Calculated properties

We ran AM05 on K4AlTaCl12 (R-3m) (+2.4% biaxial strain in the (10-10) plane) and found that its hole effective mass (harmonic mean over directions) is 2.086 m_0.
When Ga4PAs3 (Pc) (+1% biaxial strain in the (010) plane) is calculated with r²SCAN, the hole effective mass (harmonic mean over directions) is 0.146 m_0.
We ran GGA-PBE on B₃NP₂ (P3m1) (+0.75% uniaxial strain parallel to [112̄0]) and found that its hole effective mass (harmonic mean over directions) is 0.354 m_0, its energy relative to the unstrained structure is 0.505 meV atom⁻¹ and its uniaxial normal stress (compression negative) is 2.309 GPa.
We ran r²SCAN on chalcopyrite AgGaSe2 (I-42d) (on the lattice of NaGaSe2) and found that its hole effective mass (harmonic mean over directions) is 0.233 m_0.
When Na2PbO2 (C2/c) is calculated with vdW-DF2 (remark: doubtful), the hole effective mass (harmonic mean over directions) is 6.979 m_0.
We ran mBJ on ordered In₀.₂Al₀.₈N (R3̄m) (-2.25% biaxial strain parallel to (0001), zero out-of-plane strain) and found that its hole effective mass (harmonic mean over directions) is 0.712 m_0.
We ran GLLB-SC on a two-dimensional crystal of ordered GeS₁.₅Se₀.₅ (lattice fixed to that of Sn₂S₃Se) and found that its hole effective mass (harmonic mean over directions) is 0.551 m_0.
We ran GGA-PBE on spinel CdY₂Se₄ and found that its hole effective mass (harmonic mean over directions) is 0.345 m_0, its Voigt–Reuss–Hill shear modulus is 17.97 GPa, its Hill Young's modulus E_H is 48.32 GPa, its elastic constant C11 is 68.36 GPa and its elastic constant C12 is 43.47 GPa.
When SnSi7C8 (P3m1) is calculated with revPBE+D3(BJ), the hole effective mass (harmonic mean over directions) is 0.624 m_0.
We ran GFN1-xTB (tight binding) on silicon carbide (SiC) (P3m1) and found that its hole effective mass (harmonic mean over directions) is 0.940 m_0. As measured, SiC (6H, P63mc) has a hole mass of 1 m_e.
We ran GGA-PBEsol on CsRb5Au2Ge8 (Pmm2) (-2.4% biaxial strain in the (001) plane) and found that its hole effective mass (harmonic mean over directions) is 0.459 m_0, its energy relative to the unstrained structure is 5.221 meV atom⁻¹ and its direction-averaged in-plane stress σ_ip (positive for tension) is -1.039 GPa.
We ran GGA-PBE on TaNb₂SbO₁₀ (P4mm) and found that its hole effective mass (harmonic mean over directions) is 1.504 m_0.
We ran PBE+D4 on ordered ZnS₀.₈Se₀.₂ (R3m) and found that its hole effective mass (harmonic mean over directions) is 0.398 m_0.
We ran GLLB-SC on Ge₂Bi₂Se₅ (Cm) and found that its hole effective mass (harmonic mean over directions) is 0.484 m_0.
We ran rSCAN on tetragonal potassium hexachlorostannate(IV) (+1.5% uniaxial strain parallel to [001]) (remark: doubtful) and found that its hole effective mass (harmonic mean over directions) is 2.154 m_0.
We ran GGA-PBEsol on In₂BAlN₄ (I4̄) (biaxial ε_∥ = -2%, (001) plane) (remark: doubtful) and found that its hole effective mass (harmonic mean over directions) is 1.188 m_0.